Simulation summary

DFT-r2SCAN run on Nd₆N₃S₄Cl (Pnma) finished: conduction-band density-of-states effective mass = 1.6 m₀, CB effective density of states at 300 K = 5e+19 cm⁻³, energy separation to the next conduction band = 0.00 eV, hole eff. mass = 7.1 m₀, m_h* (DOS) = 9.1 m₀, effective density of states in the valence band at 300 K = 6.9e+20 cm⁻³
DFT-r2SCAN run on ordered Cd₀.₅Zn₀.₅O (Pmn2₁) finished: conduction-band density-of-states effective mass = 0.099 m₀, CB effective density of states at 300 K = 7.8e+17 cm⁻³, energy separation to the next conduction band = 4.14 eV, hole eff. mass = 1.7 m₀, m_h* (DOS) = 2.6 m₀, effective density of states in the valence band at 300 K = 1e+20 cm⁻³